First-principles data

Formula; Symmetry; Method; Lowest zone-centre optic mode frequency (negative when imaginary) [cm⁻¹]
indium aluminum nitride (In4AlN5); Cm; PBEsol; 92.29
magnesium hafnium sulfide (MgHf2S4); C2/m; PBEsol; 98.27
InGa2Al2P5; Cm; MACE-MPA-0 (machine-learned potential); 71.58
MgLaPd4In2; R-3m; PET-OMAD-S (machine-learned potential); 49.77
La3GeS2; P-3m1; PET-OMat-S (machine-learned potential); 75.07
cesium silver chloride (Cs2AgCl); Cmcm; MACE-MPA-0 (machine-learned potential); 16.63
Sc4BBi2; I4/mmm; PBEsol; 65.85
hafnium tantalum carbide (Hf2Ta2C3); C2/m; PET-OMAD-S (machine-learned potential); 143.1